According to HSE03, In3 N6 Sc2 Y1 (space group C2/m) (+1% equibiaxial strain in (010)) has a theoretical smallest direct gap of 2.952 eV.

At the DFT-PBEsol level, Mg1 O8 Sc4 Zn1 (space group F-43m) shows a theoretical smallest direct gap of 3.537 eV.

According to GW (G0W0@PBE), zincblende CdSe (+2% equibiaxial strain in (001)) has a theoretical smallest direct gap of 1.136 eV. In experiments on unstrained CdSe (zincblende, F-43m), the band gap is 1.67 eV.

At the GFN1-xTB (tight binding) level, hexagonal diamond (C) shows a theoretical smallest direct gap of 5.725 eV. In the lab, C (diamond, Fd-3m) shows a smallest direct gap of 7.2 eV (298 K).

According to HSE06@PBE, wurtzite AlN (space group P63mc) (+1.2% uniaxial strain along [11-20]) has a theoretical smallest direct gap of 5.294 eV. Experiment gives unstrained AlN (2H, P63mc) a band gap of 6.2 eV (direct).

At the DFT (r2SCAN) level, Al1 Ge1 H1 Sr1 (space group P3m1) shows a theoretical smallest direct gap of 1.576 eV.

At the HSE06@PBE level, Mg3 S1 Se2 (space group P3m1) shows a theoretical smallest direct gap of 3.612 eV.

According to hybrid DFT (HSE06), a sheet of S1 Se1 Sn1 has a theoretical smallest direct gap of 1.382 eV.